Computed values

formula & space group & theory & G [GPa] & Young's modulus of elasticity [GPa] & Poisson's ratio σ & D$_{calc}$ [g/cm³] & modulus of hydrostatic compression [GPa] & universal anisotropic index & experiment \\
\hline
tetragonal AlGaNi$_2$Fe$_2$Mn$_2$ & P-4m2, #115 & DFT (r2SCAN) & 80.9 & 206 & 0.27 & 7.53 & 153 & 1.6 & - \\
tetragonal AlPd$_2$Hf$_2$Sb & I-42d, #122 & DFT (r2SCAN) & 63.2 & 164 & 0.30 & 9.80 & 134 & 0.19 & - \\
monoclinic C$_{14}$H$_{19}$N$_3$ & P2$_1$, #4 & r2SCAN+rVV10 & 4.5 & 12.0 & 0.33 & 1.25 & 11.3 & 1.6 & - \\
rhombohedral Cs$_3$B$_{12}$H$_{12}$Br & R-3m, #166 & DFT (r2SCAN) & 9.4 & 23.3 & 0.24 & 2.74 & 14.8 & 0.15 & - \\
tetragonal Ru$_2$Ta$_2$Y & I4/mmm, #139 & DFT (r2SCAN) & 44.2 & 122 & 0.38 & 10.8 & 166 & 0.50 & - \\
monoclinic Ti$_6$AgS$_{12}$ & C2/m, #12 & DFT (r2SCAN) & 23.0 & 57.8 & 0.25 & 3.36 & 29.2 & 6.2 & - \\
tetragonal Zn$_3$Pd$_2$Ir & P4/mmm, #123 & DFT (r2SCAN) & 63.4 & 170 & 0.34 & 12.1 & 181 & 2.0 & - \\
orthorhombic MoW$_3$V$_4$ & Pmmm, #47 & DFT (r2SCAN) & 63.1 & 175 & 0.38 & 12.3 & 253 & 0.89 & - \\
tetragonal AlIrSr & P4/nmm, #129 & DFT (r2SCAN) & 27.9 & 71.8 & 0.29 & 7.51 & 51.9 & 1.2 & - \\
Pd2Au3Al2 & C2/m & DFT (r2SCAN) & 36.9 & 103 & 0.39 & 12.9 & 152 & 1.8 & - \\
hexagonal HfBaAs$_2$ & P6$_3$/mmc, #194 & r2SCAN+rVV10 & 42.2 & 106 & 0.25 & 7.43 & 71.2 & 0.33 & - \\
tetragonal NbCu$_2$YSr$_2$O$_8$ & P4/mmm, #123 & DFT (r2SCAN) & 78.3 & 200 & 0.28 & 5.83 & 141 & 0.95 & - \\
monoclinic ZnMnSb & P2$_1$/m, #11 & DFT (r2SCAN) & 37.1 & 91.7 & 0.24 & 7.09 & 55.9 & 0.33 & ZnMnSb (ZrSiSe type, P4/nmm): density 7.11 g/cm³ (refined occupancies Mn 0.889, Zn 0.942, X-ray diffraction) \\
rhombohedral PtNi$_8$Ca$_3$ & R-3m, #166 & DFT (r2SCAN) & 55.1 & 144 & 0.30 & 7.42 & 122 & 0.29 & - \\
orthorhombic ZnCu$_2$SiTe$_2$S$_2$ & Fmm2, #42 & DFT (r2SCAN) & 30.7 & 79.8 & 0.30 & 5.09 & 66.5 & 0.79 & - \\
cubic SnRhNiHf & F-43m, #216 & DFT (r2SCAN) & 37.8 & 106 & 0.40 & 11.8 & 180 & 2.5 & - \\
cubic ZnIrTiMg & F-43m, #216 & DFT (r2SCAN) & 53.0 & 142 & 0.34 & 9.07 & 147 & 1.5 & - \\
rhombohedral CuRh$_2$Sr & R3m, #160 & DFT (r2SCAN) & 33.1 & 87.5 & 0.32 & 7.03 & 74.3 & 5.9 & - \\
orthorhombic Al$_6$Re & Cmcm, #63 & DFT (r2SCAN) & 79.0 & 195 & 0.23 & 5.15 & 122 & 0.13 & density 5.1 g/cm³ (X-ray) \\
HfMoN2 & Pnma & DFT (r2SCAN) & 174 & 439 & 0.26 & 11.6 & 306 & 0.11 & - \\
spinel MgHo$_2$Se$_4$ & - & r2SCAN+rVV10 & 21.4 & 57.2 & 0.34 & 5.81 & 59.8 & 0.59 & - \\
PdCu5 & Cmmm & DFT (r2SCAN) & 55.5 & 150 & 0.35 & 9.72 & 167 & 1.6 & - \\
hexagonal SrC$_8$ & P6/mmm, #191 & DFT (r2SCAN) & 94.0 & 232 & 0.24 & 2.93 & 94.0 & 23 & - \\
TaPd6Zn & P4/mmm & DFT (r2SCAN) & 76.1 & 202 & 0.32 & 12.3 & 191 & 0.76 & - \\